Within r2SCAN meta-GGA, Co3Rh2Ir4 (C2/m) is found to have a total magnetic moment per atom of 0.81 μ_B/atom.

Within r2SCAN meta-GGA, CoCu (P-3m1) is found to have a total magnetic moment per atom of 0.00 μ_B/atom.